Simulation summary

1. Cs7V2I5Br6 [No. 12], element: V: PBEsol+U+V mean Hubbard parameter U from linear-response calculations 4.96 eV, mean linear-response V (metal–ligand) 0.05 eV, d character of the VBM (PBEsol+U+V) 0.0 %